At the GGA-PBE level, the Mo1 W2(0 0 1) surface (I4/mmm) (slab thickness = 18.9 Å) shows a surface energy γ of 4.25 J/m^2. At the PET-OMat-S (machine-learned potential) level, the Mo1 N2 Ti1(10-10) surface (P-3m1) (slab thickness = 9.7 Å) shows a surface energy γ of 1.51 J/m^2. At the MACE-MPA-0 (machine-learned potential) level, the (11-20) surface of CoPd (R-3m) (5.4 Å film) shows a surface energy γ of 1.67 J/m^2. At the GGA-PBEsol level, the (001) surface of Co2GeS2Se (P21) (11.1 Å film) shows a surface energy γ of 0.93 J/m^2. At the r²SCAN level, the O4 Si1 W1(1 1 0) surface (I4$_{1}$md) (slab thickness = 8.7 Å) shows a surface energy γ of 0.59 J/m^2. At the GGA-PBEsol level, the (11-20) surface of TiNb4AlC2 (P-6m2) (4.6 Å film) shows a surface energy γ of 2.75 J/m^2. According to GGA-PBEsol, the C2 W1 Zr1(11-20) surface (P-6m2) (slab thickness = 7.6 Å) has a surface energy γ of 2.73 J/m^2. According to GGA-PBEsol, the (11-20) surface of Ti2CS (P63/mmc) (4.7 Å film) has a surface energy γ of 2.52 J/m^2.